Q: What does MACE-MPA-0+D3(BJ) (machine-learned potential) give for ScIn2AlO6 in P-6m2?
A: The B0 is 165 GPa.